Simulation summary

Crystal; Space group; System; Theory; Quadrupole splitting (QS) at the Ir site [mm/s]; V_zz(Ir) [×10²¹ V/m²]; Ir quadrupolar asymmetry parameter η_Q
rhombohedral Sr2LaIrO6; R-3; 193Ir Mössbauer spectrum; r2SCAN meta-GGA; -4.33; -28.1; 0.00
tetragonal Sc3Ir2Au; P4/mmm; 193Ir Mössbauer spectrum; r2SCAN meta-GGA; 0.74; 4.78; 0.00